Simulation summary

With transition-state theory on rev-vdW-DF2//r2SCAN+rVV10 (no better than guessing on published processes), we obtain for the initial uptake of MoCl5 with no inhibitor on bare Mo(110) versus GaN(0001), with OH on three in four of the top Ga atoms and H2O on the rest (precursor supplied at 10 Pa) (remark: this method missed its lab check on sticking probabilities; first steps on ideal surfaces, not a film's selectivity; the slab has a lower form; this approach missed its lab check on selectivity; uptake on GaN is rough; uptake on Mo(110) may be too high) a log10 of the uptake rate ratio of Mo(110) to GaN at 400 °C of 3.2 and a log10 of the uptake rate ratio of Mo(110) to GaN at 550 °C of 3.9.